* CoNiCl6 (cobalt nickel chloride) [No. 166]: rev-vdW-DF2 atomic volume 21.1 Å3/atom
* Hg2P4SiSn [No. 39]: rVV10 ΔE vs. I-4 order 20.36 meV atom⁻¹